Calculated properties

formula & space group & system & theory & remark & result \\
\hline
cubic BeY$_{3}$PS$_{4}$ & P$\bar{4}$3m & - & GGA-PBE & - & elastic stiffness c44 43.84 GPa \\
FePt2Mn & Pmmm & -3% uniaxial strain along [010], other dimensions held & GGA-PBEsol & - & average distance from each atom to its closest neighbor 2.617 Å; shortest Pt nearest-neighbour distance 2.614 Å; maximum first-shell bond length around platinum 2.749 Å \\
tetragonal HfZrC$_{2}$O$_{8}$ & I$\bar{4}$m2 & at p = 6 GPa & GGA-PBEsol & doubtful: the k-points may have missed a band edge, or a crossing of bands & hole effective mass (harmonic mean over directions) 2.137 m0 \\
Cu6SnSb & Pmm2 & - & GGA-PBE & - & lattice parameter a 4.325 Å; b 5.569 Å; lattice parameter c 4.926 Å; calculated density 8.701 g/cm^3; average distance from each atom to its closest neighbor 2.645 Å \\